Ge₃Si₂C₃ in Fmm2 | MS2 | volume: 13.4 Å^3/atom
ZnHg₄Se₂Te₃ in R3m, -3% biaxial strain in the (11-20) plane, other dimensions held | r²SCAN | energy relative to the unstrained structure: 19.44 meV per atom | avg. in-plane stress (+ = tension): -3.490 GPa